Computed values

According to r2SCAN+rVV10, a free-standing (100) slab of monoclinic (P21/c) Hf0.5Zr0.5O2 with 2 cation layers (alternating Hf/Zr atomic layers, clean surfaces) (remark: not checked against measurements) has a surface stress along the cell's 5.21 Å edge (positive if tensile) of 0.05 N/m, a surface stress perpendicular to the cell's 5.21 Å edge (positive if tensile) of -1.10 N/m and a magnitude of the shear surface stress along the cell's 5.21 Å edge of 0.01 N/m.
According to r2SCAN+rVV10, a free-standing HfO2 slab (parent phase: antipolar orthorhombic Pbca, orientation: (001), cation layers: 6) (Miller indices referred to a 10.0 × 5.2 × 5.0 Å cell, clean surface) (remark: not checked against measurements) has a surface stress along the cell's 5.21 Å edge (positive if tensile) of -1.18 N/m, a surface stress perpendicular to the cell's 5.21 Å edge (positive if tensile) of 1.34 N/m and a magnitude of the shear surface stress along the cell's 5.21 Å edge of 0.01 N/m.